Simulation summary

At the DFT-PBEsol level, a neutral Mn-on-Ti antisite in Ti4MnSe8 [I-4m2] (26-atom cell, from the pure elements) shows a formation enthalpy of 2.0 eV. According to r2SCAN+rVV10, a neutral nickel monovacancy in La1 Ni1 Rh1 Sn2 [P4/nmm, no. 129] (30-atom supercell, referenced to the pure elements) (remark: doubtful: it includes the strain energy of another functional's geometry) has a formation enthalpy of 0.9 eV. According to r2SCAN+D3(BJ), a neutral tellurium monovacancy in Pt3 S3 Se2 Te1 [P3m1, no. 156] (36-atom supercell, referenced to the pure elements) has a formation enthalpy of 1.7 eV. At the DFT-r2SCAN level, a neutral gallium self-interstitial in Ga2 La8 Si1 [P-1, no. 2] (33-atom supercell, referenced to the pure elements) shows a formation enthalpy of -0.8 eV. At the TM level, neutral tantalum on the vanadium site in C3 Nb4 Ta1 V1 [P3m1, no. 156] (36-atom supercell, referenced to the pure elements) (remark: doubtful: it includes the strain energy of another functional's geometry) shows a formation enthalpy of -0.5 eV. At the DFT-PBEsol level, a neutral potassium monovacancy in K2 Te5 [C2/m, no. 12] (28-atom host supercell, K-rich regime) shows a formation enthalpy of 2.3 eV. At the r2SCAN+D3(BJ) level, a neutral Cu interstitial in HfTiSe3Te [P21/m] (24-atom cell, from the pure elements) shows a formation enthalpy of 0.3 eV. According to DFT (LDA), a neutral selenium monovacancy (site 3 of 3) in a sheet of Se3 Te1 Zr2 (24-atom supercell, referenced to the pure elements) (remark: doubtful: it includes the strain energy of another functional's geometry) has a formation enthalpy of 2.5 eV.